First-principles data

Compound	Symmetry	Case	Functional	Result
NiAs-type NbS	P63/mmc	at 2.5 GPa	PBEsol+DMFT	largest lasting moment of a d shell in the paramagnet 0.095 μB; largest instantaneous moment of a d shell 1.692 μB; mass enhancement of the quasiparticles 1.121
VRhAuZn	I-4m2	in the unit cell of TaRhAuZn	PBEsol+DMFT	largest lasting moment of a d shell in the paramagnet 2.010 μB; largest instantaneous moment of a d shell 2.631 μB
Co4MnVS8	R3m	-	PBEsol+DMFT	largest lasting moment of a d shell in the paramagnet 1.862 μB; largest instantaneous moment of a d shell 2.573 μB
CoPd	R-3m	under 12 GPa pressure	PBEsol+DMFT	largest lasting moment of a d shell in the paramagnet 1.789 μB; largest instantaneous moment of a d shell 1.930 μB
Hf2VSe4Te2	P3m1	-	PBEsol+DMFT	largest lasting moment of a d shell in the paramagnet 0.791 μB; largest instantaneous moment of a d shell 2.000 μB; mass enhancement of the quasiparticles 1.767
Fe7Ni3	C2/m	-1% uniaxial strain along [001]	PBEsol+DMFT	largest lasting moment of a d shell in the paramagnet 1.602 μB; largest instantaneous moment of a d shell 2.284 μB; mass enhancement of the quasiparticles 3.356
Ir3Fe	Cmcm	-	PBEsol+DMFT	largest lasting moment of a d shell in the paramagnet 0.978 μB; largest instantaneous moment of a d shell 2.091 μB; mass enhancement of the quasiparticles 1.492
Cr3Co	Pm-3n	-	PBEsol+DMFT	largest lasting moment of a d shell in the paramagnet 0.358 μB; largest instantaneous moment of a d shell 1.995 μB; mass enhancement of the quasiparticles 1.476
cubic Laves phase TaCr2	-	-	PBEsol+DMFT	largest lasting moment of a d shell in the paramagnet 0.221 μB; largest instantaneous moment of a d shell 1.974 μB; mass enhancement of the quasiparticles 1.220
MoCr4Zn	F-43m	-	PBEsol+DMFT	largest lasting moment of a d shell in the paramagnet 0.090 μB; largest instantaneous moment of a d shell 1.952 μB; mass enhancement of the quasiparticles 1.231
Zr2Co2Cu	Immm	-	PBEsol+DMFT	largest lasting moment of a d shell in the paramagnet 0.179 μB; largest instantaneous moment of a d shell 1.434 μB; mass enhancement of the quasiparticles 1.217
Sr2CuPd3P4	P-4m2	-3% (001) biaxial strain	PBEsol+DMFT	largest lasting moment of a d shell in the paramagnet 0.025 μB; largest instantaneous moment of a d shell 0.782 μB; mass enhancement of the quasiparticles 1.016